Computed values

Rb2CdZnP2 (P-6m2) by r2SCAN+rVV10 -> electron DOS mass mde 0.14 m₀, 300 K effective density of conduction-band states NC 1.3e+18 cm⁻³, energy separation between the two lowest conduction bands 0.76 eV, effective mass (holes) 0.42 m₀, m*_DOS,h 1.6 m₀, valence-band effective DOS at 300 K 4.9e+19 cm⁻³
NaLi2Np3S6 (C2/m) by r²SCAN -> electron DOS mass mde 0.50 m₀, 300 K effective density of conduction-band states NC 8.9e+18 cm⁻³, CB1–CB2 separation within the CBM spin channel 0.55 eV, energy offset to the CBM of the other spin channel 0.64 eV, effective mass (holes) 1.0 m₀, m*_DOS,h 1.5 m₀
Fe5O2F8 (P2_1) by r2SCAN+U -> electron DOS mass mde 29 m₀, 300 K effective density of conduction-band states NC 4e+21 cm⁻³, CB1–CB2 separation within the CBM spin channel 0.16 eV, m*_DOS,h 25 m₀, valence-band effective DOS at 300 K 3.2e+21 cm⁻³, energy separation to the next valence band of the same spin 0.25 eV
MgMnF4 (Cm) by r2SCAN+U -> electron DOS mass mde 0.55 m₀, 300 K effective density of conduction-band states NC 1e+19 cm⁻³, CB1–CB2 separation within the CBM spin channel 1.17 eV, effective mass (holes) 21 m₀, m*_DOS,h 14 m₀, valence-band effective DOS at 300 K 1.3e+21 cm⁻³
Cs2CoP4O12 (P2_1/c) by r2SCAN+U -> electron DOS mass mde 22 m₀, 300 K effective density of conduction-band states NC 2.6e+21 cm⁻³, CB1–CB2 separation within the CBM spin channel 0.00 eV, m*_DOS,h 16 m₀, valence-band effective DOS at 300 K 1.7e+21 cm⁻³, energy separation to the next valence band of the same spin 0.00 eV
K2PbPuSe4 (P2/m) by r2SCAN+rVV10 -> electron DOS mass mde 5.7 m₀, 300 K effective density of conduction-band states NC 3.4e+20 cm⁻³, CB1–CB2 separation within the CBM spin channel 0.07 eV, effective mass (holes) 1.1 m₀, m*_DOS,h 1.4 m₀, valence-band effective DOS at 300 K 4.1e+19 cm⁻³
Fe5Nb(PO4)6 (P1) by r2SCAN+U -> electron DOS mass mde 6.7 m₀, 300 K effective density of conduction-band states NC 4.3e+20 cm⁻³, CB1–CB2 separation within the CBM spin channel 0.00 eV, energy offset to the CBM of the other spin channel 0.19 eV, m*_DOS,h 15 m₀, valence-band effective DOS at 300 K 1.5e+21 cm⁻³
Sr5P4 (Cmce) by r2SCAN+rVV10 -> electron DOS mass mde 5.1 m₀, 300 K effective density of conduction-band states NC 2.9e+20 cm⁻³, energy separation between the two lowest conduction bands 0.00 eV, effective mass (holes) 0.89 m₀, m*_DOS,h 1.5 m₀, valence-band effective DOS at 300 K 4.4e+19 cm⁻³
FrPrSe4 (P4/nbm) by r2SCAN+rVV10 -> electron DOS mass mde 1.6 m₀, 300 K effective density of conduction-band states NC 5.2e+19 cm⁻³, energy separation between the two lowest conduction bands 0.36 eV, effective mass (holes) 0.48 m₀, m*_DOS,h 1.2 m₀, valence-band effective DOS at 300 K 3.2e+19 cm⁻³
BaNiF5 (P2_12_12_1) by r2SCAN+U -> electron DOS mass mde 12 m₀, 300 K effective density of conduction-band states NC 1e+21 cm⁻³, CB1–CB2 separation within the CBM spin channel 0.00 eV, energy offset to the CBM of the other spin channel 1.52 eV, effective mass (holes) 4.9 m₀, m*_DOS,h 3.0 m₀
Ca11AlSb9 (Iba2) by r2SCAN+rVV10 -> electron DOS mass mde 3.0 m₀, 300 K effective density of conduction-band states NC 1.3e+20 cm⁻³, energy separation between the two lowest conduction bands 0.00 eV, effective mass (holes) 0.51 m₀, m*_DOS,h 1.1 m₀, valence-band effective DOS at 300 K 3.1e+19 cm⁻³
He (Fm-3m) by r2SCAN+rVV10 -> electron DOS mass mde 1.5 m₀, 300 K effective density of conduction-band states NC 4.4e+19 cm⁻³
Li2TlInF6 (R-3) by r²SCAN -> electron DOS mass mde 0.86 m₀, 300 K effective density of conduction-band states NC 2e+19 cm⁻³, energy separation between the two lowest conduction bands 2.43 eV, effective mass (holes) 4.7 m₀, m*_DOS,h 14 m₀, valence-band effective DOS at 300 K 1.3e+21 cm⁻³
Ba3Fe2Ta6O21 (C2/c) by r2SCAN+U -> electron DOS mass mde 2.5 m₀, 300 K effective density of conduction-band states NC 9.7e+19 cm⁻³, CB1–CB2 separation within the CBM spin channel 0.13 eV, effective mass (holes) 4.3 m₀, m*_DOS,h 5.0 m₀, valence-band effective DOS at 300 K 2.8e+20 cm⁻³
Na8CmO6 (P-1) by r²SCAN -> electron DOS mass mde 3.4 m₀, 300 K effective density of conduction-band states NC 1.6e+20 cm⁻³, CB1–CB2 separation within the CBM spin channel 2.34 eV, energy offset to the CBM of the other spin channel 2.06 eV, effective mass (holes) 6.3 m₀, m*_DOS,h 7.9 m₀
Tl3La2HoTe6 (C2/m) by r2SCAN+rVV10 -> electron DOS mass mde 2.2 m₀, 300 K effective density of conduction-band states NC 8.2e+19 cm⁻³, energy separation between the two lowest conduction bands 0.18 eV, effective mass (holes) 0.27 m₀, m*_DOS,h 0.26 m₀, valence-band effective DOS at 300 K 3.4e+18 cm⁻³